PET-OMat-S+D3(BJ) (machine-learned potential) run on InSb3Se3Te3 in R3m finished: G_Hill = 15.20 GPa, isotropic Young's modulus in the Voigt–Reuss–Hill (VRH) scheme = 40.47 GPa
EAM (force field) run on intermetallic MoCoAl10 in R-3, +2.4% biaxial strain in the (0001) plane (remark: doubtful: it relaxed to a cell whose proportions differ from the given one's by over 8%) finished: mean atomic volume = 16.8 A^3/atom
LDA run on MgSiN2 in P3m1 finished: heat of formation = -1.12 eV/atom
GGA-PBE run on LiMg2Hg in Fm-3m finished: heat of formation = -0.27 eV/atom
BLYP run on InAlO3 (indium aluminum oxide) in Pm-3m finished: electronic density of states near the Fermi level (within about 0.2 eV) = 0.273 states/eV per atom
LDA run on Mn2SeTe in P-6m2 finished: average band velocity magnitude at EF = 2.992 10⁵ m/s, largest atomic spin magnetic moment = 3.844 μB
mBJ run on Sc2InAlN4 (scandium indium aluminum nitride) in R-3m, +2.4% biaxial strain in the (0001) plane finished: calculated band gap Eg = 2.29 eV
GGA-PBEsol run on LaSb2FeO6 in R3, at 7.5 GPa finished: volume change = -10.72 %